Calculated properties

| Crystal | Space group | Method | Magnetic moment per atom [μB/atom] |
|---|---|---|---|
| Cr₈O₂₁ | P1 | r2SCAN+U | 0.00 |
| nitrosyl chloride | P2₁/c | rev-vdW-DF2 | 0.00 |